## InNbTeO5(TeO3) (space group Pca21)
DFT (r2SCAN) results
remark: signs depend on the cell's orientation
piezoelectric stress coefficient (e15): -0.88 C/m²
piezoelectric stress coefficient (e24): 1.63 C/m²
piezoelectric stress coefficient (e31): 0.65 C/m²
piezoelectric stress coefficient (e32): -0.10 C/m²
piezoelectric stress coefficient (e33): -2.75 C/m²

## pseudocubic Si3P4 (space group P-43m)
DFT (r2SCAN) results
remark: signs depend on the cell's orientation
piezoelectric stress coefficient (e14): 0.10 C/m²